Calculated properties

Formula  System  Theory  Remark  Electron affinity [eV]
WMoO6  sheet, +4.5% biaxial strain in its plane  rVV10  doubtful  7.0
WS2  sheet  revPBE  -  3.9
MoSeTe  2D sheet  HSE  doubtful  4.7
copper manganese bromide (Cu2MnBr6)  2D sheet  GGA-PBE  -  5.9
WSSe  2D sheet, -0.5% biaxial strain in its plane  GGA-PBE  -  3.7
ordered W0.5Mo0.5Te2  2D sheet, -1.2% biaxial strain in its plane  PBE+rVV10L  -  3.6
Bi3SbSeSTe4  2D sheet  PBE0@PBE  doubtful  3.9
ordered Hf0.5Zr0.5S2  2D sheet, +2% biaxial strain in its plane  LDA  -  5.4
ordered W0.5Mo0.5S2  2D sheet  HSE06@PBE  -  3.8
BiSbSTe2  2D sheet, -1% biaxial strain in its plane  GGA-PBE  -  4.3
InGaS2  sheet  GGA-PBE  doubtful  4.4
ZrS2  sheet, on the lattice of ZrSe2  r²SCAN  -  5.1